crystal  space group  functional  result
Nb2CSe  P63/mmc, hexagonal  r²SCAN  nearest neighbours (Nb–C) 2.22 Å; nearest neighbours (Nb–Se) 2.76 Å
MnCoIrSn  F-43m  r²SCAN  nearest neighbours (Co–Sn) 2.67 Å; nearest neighbours (Mn–Co) 2.67 Å; nearest neighbours (Mn–Ir) 2.67 Å